First-principles data

r2SCAN+rVV10 run on diamond(100)-(2×1), with one H on each dimer atom, etch step (*C)2(*CH)CH + HF(g) → (*C)2(*CH)CF + H2(g) (HF replacing H), 1.01 nm² cell finished: C-F distance at the transition state (a bond that the reaction forms) = 2.45 Å, H-H distance at the transition state (a bond that the reaction forms) = 0.85 Å, scissile F–H bond length in the transition structure = 1.37 Å, scissile C–H bond length in the transition structure = 2.33 Å, lower bound for the imaginary wavenumber at the transition state = 930 cm^-1